| Compound | Case | Functional | Remark | Result |
|---|---|---|---|---|
| a-Al2SiO5 | reaction Al-O + HCl → Al-Cl + H-O of one molecule with one Al-O bond, molecule placed beside a representative 1.75 Å Al–O bond prior to reaction, attacked Al with 4 O neighbours, leaving O with 1 Si and 2 Al at 116°, 150° to the bond | r2SCAN+rVV10 | a learned potential made the glass | distance from the attacked Al to the leaving O 1.81 Å; distance from the attacked Al to the molecule's Cl 2.32 Å; distance from the molecule's Cl to the transferred H 1.30 Å; distance from the leaving O to the transferred H 2.36 Å |
| a-Zr2Al2O7 | reaction Al-O + H2 → Al-H + H-O of one molecule with one Al-O bond, at one 1.81 Å bond picked for a low product, with the attacked Al bonded to 5 O, and the leaving O to 2 Al and 1 Zr at angles of 104° and 136° to the bond, in the product | r2SCAN+rVV10 | a learned potential made the glass; other bonds change too; the attacked bond doesn't fully break | distance from the attacked Al to the leaving O 2.05 Å; distance from the attacked Al to the molecule's attacking H 1.66 Å; distance from the molecule's attacking H to the transferred H 2.75 Å; distance from the leaving O to the transferred H 0.99 Å |